First-principles data

crystal	space group	functional	result
ZnGaAlO$_{4}$	Imma	r²SCAN	mean force-constant self-term for Zn 187 N/m; mean force-constant self-term for Ga 313 N/m; mean force-constant self-term for Al 311 N/m; mean force-constant self-term for O 257 N/m
Bi$_{2}$OS$_{2}$	P4/nmm	r2SCAN+rVV10	mean force-constant self-term for Bi 120 N/m; mean force-constant self-term for O 127 N/m; mean force-constant self-term for S 77 N/m
Ni3O4	Cmmm	r2SCAN+U	mean force-constant self-term for Ni 342 N/m; mean force-constant self-term for O 234 N/m
BaAg$_{2}$SiSe$_{3}$S	P1	r2SCAN+rVV10	mean force-constant self-term for Ag 50 N/m; mean force-constant self-term for Ba 60 N/m; mean force-constant self-term for Si 256 N/m; mean force-constant self-term for Se 122 N/m; mean force-constant self-term for S 130 N/m
KCuF3	P4/mbm	r²SCAN	mean force-constant self-term for K 38 N/m; mean force-constant self-term for Cu 246 N/m; mean force-constant self-term for F 92 N/m
huanghoite (BaCe(CO$_{3}$)$_{2}$F)	-	r2SCAN+U	mean force-constant self-term for Ba 75 N/m; mean force-constant self-term for Ce 189 N/m; mean force-constant self-term for C 907 N/m; mean force-constant self-term for O 389 N/m; mean force-constant self-term for F 53 N/m
SrGa2Te4	Cccm	r2SCAN+rVV10	mean force-constant self-term for Sr 47 N/m; mean force-constant self-term for Ga 125 N/m; mean force-constant self-term for Te 95 N/m
Pb(N$_{3}$)Cl	P2$_{1}$/m	r²SCAN	mean force-constant self-term for Pb 48 N/m; mean force-constant self-term for N 673 N/m; mean force-constant self-term for Cl 50 N/m
Gd$_{3}$NbO$_{7}$	Pnma	r²SCAN	mean force-constant self-term for Gd 204 N/m; mean force-constant self-term for Nb 484 N/m; mean force-constant self-term for O 180 N/m
La$_{2}$NiTiO$_{6}$	P2$_{1}$/c	r2SCAN+U	mean force-constant self-term for La 178 N/m; mean force-constant self-term for Ni 198 N/m; mean force-constant self-term for Ti 343 N/m; mean force-constant self-term for O 168 N/m
B1 KH	-	r²SCAN	mean force-constant self-term for K 28 N/m; mean force-constant self-term for H 22 N/m
NH4CsF2	Pnma	r²SCAN	mean force-constant self-term for Cs 32 N/m; mean force-constant self-term for N 939 N/m; mean force-constant self-term for H 232 N/m; mean force-constant self-term for F 46 N/m
Ca$_{2}$BiZrO$_{6}$	R3	r²SCAN	mean force-constant self-term for Ca 130 N/m; mean force-constant self-term for Bi 266 N/m; mean force-constant self-term for Zr 300 N/m; mean force-constant self-term for O 135 N/m
MgTiN$_{2}$	Pnma	r²SCAN	mean force-constant self-term for Mg 182 N/m; mean force-constant self-term for Ti 353 N/m; mean force-constant self-term for N 249 N/m
1T-CrSe$_{2}$	-	r2SCAN+rVV10	mean force-constant self-term for Cr 120 N/m; mean force-constant self-term for Se 111 N/m
Zn$_{2}$Ge$_{2}$As$_{3}$P	C2	r²SCAN	mean force-constant self-term for Zn 110 N/m; mean force-constant self-term for Ge 193 N/m; mean force-constant self-term for As 175 N/m; mean force-constant self-term for P 184 N/m